First-principles data

HSE06-D3(BJ)//r2SCAN+rVV10 run on Cl-covered Si(001)-2×1, reaction GeH4(g) + Cl* → H* + GeH3Cl(g) (exchange with a surface group; the two bonds swap partners) at a surface Si atom, 2.36 nm² cell (remark: not checked against measurements) finished: ΔE_ads before reaction (negative if bound) = -0.17 eV, reaction energy ΔE, separated reactants → separated products = 0.28 eV, energy of reaction from isolated reactants to adsorbed products, before any product desorbs = 0.18 eV, desorption energy of the gaseous product = 0.10 eV
rev-vdW-DF2//r2SCAN+rVV10 run on a-SiO2 surface at a coverage of 4.1 Si-CH3 nm⁻², etch step (*O)3Si(CH3) + HCl(g) → (*O)3SiCl + CH4(g) (HCl replacing CH3), at the Si that starts bonded to O at 1.61, O at 1.64, O at 1.66 and C at 1.84 Å, whose 1.84 Å bond breaks, 1.45 nm² cell (remark: not checked against measurements; one patch of a glass that a learned potential made; one site of one small amorphous model) finished: energy of adsorption before reaction (negative = favourable) = -0.37 eV